{"compound": "amorphous InGaZnO4 of low density (5.53 g/cm³)", "system": "In atom (neighbours O at 2.09, 2.15, 2.17, 2.19, 2.20 and 2.49 Å; nearest metal In at 3.25 Å; 2.77 Å from the defect) at interstitial H (charge +1; as a hydroxyl; nearest metals In at 2.6 Å, Zn at 2.7 Å, In at 2.8 Å, Ga at 3.0 Å and In at 3.1 Å)", "method": "r²SCAN", "remark": "such values missed their lab check, which had only other elements; a learned potential made the glass; the sign means little, as η is near 1", "¹¹⁵In NMR quadrupolar coupling parameter C_Q [MHz]": -199, "asymmetry parameter η of the electric field gradient tensor": 0.99}